Simulation summary

Zn at the (21-31) twin GB in Ru (hcp) (1.07 solute atoms per nm²) was studied in RPBE (remark: the same calculation in r2SCAN missed its lab check), where its segregation energy from its most stable site in bulk Ru (negative if bound) (most stable site) equals -0.62 eV.